Computed values

At the r2SCAN+rVV10 with independent particles and HSE06's gap level, orthorhombic Sb2S3 (using the r2SCAN-rVV10 relaxed structure) shows a high-frequency dielectric constant of 11.4. When it is measured, the electronic permittivity is 7.2 (in the basal plane, 320 K, infrared reflectance). According to DFT (PBE), bismuthinite (Bi2S3) (remark: of the electrons alone, at long wavelengths) has a refractive index (RI) of 3.49 and an optical birefringence of 0.700.